DFT results

| compound | space group | system | theory | remark | γ_surf [J/m^2] |
|---|---|---|---|---|---|
| Pd4 Te1 | P-421c | (101) slab, thickness t = 7.9 Å | HSE | doubtful: it includes the strain energy of another functional's geometry | 1.1 |
| Ga2 Pd1 Sc4 Zn1 | R-3m | (11-20) slab, thickness t = 11.7 Å | DFT-LDA | doubtful: it includes the strain energy of another functional's geometry | 1.6 |
| Co2 Y3 Zn1 | P4/mmm | (110) slab, thickness t = 4.7 Å | mBEEF | doubtful: it includes the strain energy of another functional's geometry | 1.2 |
| Cl6 Na1 Tl2 Y1 | R-3 | (11-20) slab, thickness t = 11.3 Å | r2SCAN+SOC | doubtful: it includes the strain energy of another functional's geometry | 0.3 |
| As4 Bi1 La5 | I4/mmm | (110) slab, thickness t = 6.2 Å | PET-OMat-S (machine-learned potential) | - | 0.5 |
| Au1 Pd3 | I4/mmm | (100) slab, thickness t = 7.9 Å | EAM (force field) | - | 1.5 |
| Rb2NaMnF6 | I4/mmm | (100) surface, 5.9 Å film | r2SCAN+rVV10 | doubtful: it includes the strain energy of another functional's geometry | 0.5 |
| Ag3 La1 Zn2 | P63/mmc | (10-10) slab, thickness t = 3.9 Å | r²SCAN | - | 1.0 |
| As2 Cr1 | Cmc21 | (010) slab, thickness t = 11.3 Å | DFT-LDA | doubtful: it includes the strain energy of another functional's geometry | 1.3 |
| Au3 Ca2 Pd2 | C2/m | (001) slab, thickness t = 6.4 Å | HISS | doubtful: it includes the strain energy of another functional's geometry | 1.0 |
| BaPtAuBiSb | P21/m | (010) surface, 9.6 Å film | HSE12s+SOC | doubtful: it includes the strain energy of another functional's geometry | 0.6 |
| Au4 Ta1 | I4/mmm | (110) slab, thickness t = 6.2 Å | r2SCAN+D3(BJ) | - | 1.8 |